Computed values

r2SCAN molecular dynamics run on F-covered AlN(0001), θ = 0.75 per top Al atom, recoil ejection of AlF from the surface, one run with AlF recoiling as a unit at an initial 13.59 eV along the outward normal, bound to the surface by 3 Al–N bonds, its Al starting 1.67 Å below the uppermost atom, 1.00 nm² supercell at 0 K finished: backward pull on the AlF unit 99.92 fs into the trajectory = 0.11 eV/Å, backward pull on the AlF unit 122.37 fs into the trajectory = 0.12 eV/Å